Compound & Symmetry & Case & Theory & Result \\
\hline
CsRbHOCl & Cm & neutral Cl vacancy, 30-atom cell & DFT (r2SCAN) & average outward breathing displacement of the defect's nearest neighbours 0.023 Å; maximum host-atom displacement Δr$_{max}$ 0.089 Å \\
MgY$_2$Ga$_2$ & P4/mbm, #127 & - & r²SCAN+rVV10 & DOS near E$_F$ (about ±0.2 eV) 0.620 states/eV per atom \\
Ni$_4$Au & C2/m, #12 & - & DFT (r2SCAN) & DOS near E$_F$ (about ±0.4 eV) 1.150 states/eV per atom; near-E$_F$ spin polarization -73.02 %; Voigt–Reuss–Hill shear modulus 71.66 GPa; VRH-averaged elastic modulus E 191.3 GPa; highest spin moment of any atom 0.804 μB; Poisson's ratio from the Hill-averaged bulk and shear moduli 0.335 \\
SmRh2Ge2 & I4/mmm & - & DFT-PBEsol & ΔE$_f$ -0.89 eV per atom \\